DFT results

formula, case, functional, remark, "lg(r_net / s⁻¹) per site, competing pathways excluded, T = 150 °C", "lg(r_net / s⁻¹) per site, competing pathways excluded, T = 250 °C", "lg(r_net / s⁻¹) per site, competing pathways excluded, T = 350 °C"
amorphous HfO2 with 6.7 OH per nm², "reaction O-H* + LaCp3 → O-La(C5H5)2* + CpH (LaCp3 = tris(cyclopentadienyl)lanthanum) at a full inhibitor layer of aniline (bound by aniline + OH* → C6H6N* + H2O; 4.2 per nm²), less one molecule per cell,, 1.19 nm² cell, gas at 10 Pa", transition-state theory on ωB97M-V//r2SCAN+rVV10, "not checked against measurements; a surface atom is drawn up, over an unknown barrier; an unconfirmed saddle; one patch of a glass that a learned potential made; with estimated vibrations", -15.0, -12.2, -10.6